- BaGa2I8 [C2/m]: r²SCAN+rVV10 m*_DOS (electrons) 0.47 m0, Nc at room temperature 8.1e+18 cm^-3, energy of the next conduction band above the lowest one 0.41 eV, hole effective mass mp* 1.7 m0, valence-band density-of-states effective mass 2.8 m0, VB effective density of states at room temperature 1.2e+20 cm^-3
- Ga3Zr5 [P6_3/mcm, No. 193]: r2SCAN bulk modulus B 113 GPa
- ZrPd2Au6 [C2/m]: r2SCAN CIELAB lightness L* 79, a* value 0.00, b* coordinate in CIELAB colour space -4, chroma (C*ab) 4
- Ti2VCuN [P4/mmm]: r2SCAN average QTAIM charge of Ti 1.36 e, average QTAIM charge of V 0.85 e, average QTAIM charge of Cu -1.53 e, average QTAIM charge of N -2.03 e
- Ga2Pd3Ca2 [C2/m, No. 12]: r2SCAN mean atomic volume 19.5 A^3/atom
- NaCrGe2O6 [C2/c]: r²SCAN+U K/μ 1.79, longitudinal acoustic velocity 6.16 km s⁻¹, shear-wave speed cs 3.49 km s⁻¹, average speed of sound 3.88 km s⁻¹, T_Debye 512 K, amorphous limit of the lattice thermal conductivity 1.4 W/m·K
- Bi3PbIn4 [I4/mcm, No. 140]: r²SCAN+rVV10 EFG tensor eigenvalue Vzz for In 1.38 ×10²¹ V/m², ηQ(In) 0.75, absolute value of eQV_zz/h at the indium nucleus 25.8 MHz, max. NQR freq. (In) 4.09 MHz
- Sr3Pd3Cu2 [Cmcm]: r2SCAN dNN(Pd–Cu) 2.56 angstrom, dNN(Sr–Pd) 3.09 angstrom
- Ru3Nb3Ta2 [R3m, No. 160]: r2SCAN bandgap calculated with spin–orbit coupling (SOC) 0.00 eV
- In2Cd2HgBr6 [P2/m, No. 10]: r²SCAN+rVV10 formation energy per atom -0.79 eV per atom
- Ba3IrC3N3 [P6_3/m, No. 176]: HSE06 calculated Eg 1.14 eV
- CoZnSr3O6 [P-1, No. 2]: HSE06 calculated Eg 2.86 eV